[r2SCAN+D3(BJ)] gray Se, (10-10)-plane biaxial strain: -3%: ΔE vs. the undeformed cell = 7.015 meV/atom, mean biaxial stress (tension positive) = -1.326 GPa
[DFT (PBEsol)] In3Al3PAs5 [P3m1]: V/N = 25.0 Å^3/atom